First-principles data

r2SCAN on HSE06 geometries predicts that a Mg substitutional on Al paired with a Hf substitutional on Al in α-Al2O3 (charge -1, spin 1/2, about C3 symmetry, nucleus: O with 4 Al at 1.86 to 1.98 Å, 3.37 Å from the atom with the most spin, mean of 3 alike) (remark: in a test radical the isotropic part was over 25% off the all-electron value) has an isotropic hyperfine parameter a for ¹⁷O of -22.3 MHz and a ¹⁷O anisotropic hfi parameter (A∥ − a)/2 of -1.82 MHz.
RPBE on rescaled r2SCAN geometries predicts that a single H atom inserted into amorphous Ta50C25N25 (mean across supercells, equilibrium occupancy θ = 0.5 at the most stable site, ideal H2 gas) (remark: not checked against measurements; a cell of the glass isn't fully settled; a learned potential made the glass) has a log₁₀[p_gas(25 °C)/bar] of -2.5, a log₁₀[p_gas(100 °C)/bar] of -0.6 and a log₁₀[p_gas(400 °C)/bar] of 2.8.
optB86b-vdW on r2SCAN geometries gives a Ni substitutional on Ta in Ta4N5 (space group I4/m, #87) (Δμ_i ≤ 0 and vacancy E_f ≥ 0 as the only bounds on the rich limits, no limits from other compounds) (remark: not checked against measurements) a solution energy of Ni under Ta-rich conditions, relative to bulk Ni of 3.43 eV and a solution energy of Ni under N-rich conditions, relative to bulk Ni of 0.87 eV.
RPBE ΔSCF on r2SCAN+rVV10 geometries predicts that a Mg atom (in C10H8Mg; bonded to 7 C, and to 3 Ta of the surface) of reacted MgCp2 (split into C10H8Mg (on Ta) and 2 × H (on Ta)) on bare Ta(110) (coverage 0.81 per nm²) (remark: not checked against measurements; other products may be lower) has a core-level Mg 2p3/2 binding-energy shift (relative to Mg bonded to 10 C in gaseous MgCp2, after adding the adsorbate-free surface's work function) of -1.50 eV.